Computed values

the Sc1 Si1 Y1(100) surface [I4/mmm, no. 139] (slab thickness = 8.3 Å) was studied in rMS-RPBEl (remark: doubtful: it includes the strain energy of another functional's geometry), where its surface energy per unit area equals 1.27 J/m².
Ga1 In1 La1 Y1 [P4mm, no. 99] was studied in HSE06 (remark: doubtful: it includes the strain energy of another functional's geometry), where its formation enthalpy equals -0.63 eV atom⁻¹.
Within r²SCAN, a neutral missing Pt atom (site 3 of 3) in Al3 Ca2 Mg1 Pt4 [P-4m2, no. 115] (40-atom supercell) is found to have a density of states N(E) averaged over approximately E<sub>F</sub> ± 0.4 eV of 0.412 states/eV per atom.
the C1 Mo2(11-20) surface [R-3m, no. 166] (slab thickness = 5.9 Å) was studied in r²SCAN, where its average distance from each atom to its closest neighbor equals 2.021 Å, its z<sub>max</sub> − z<sub>min</sub> of the slab's atomic positions equals 4.403 Å and its shortest nearest-neighbor distance equals 1.966 Å.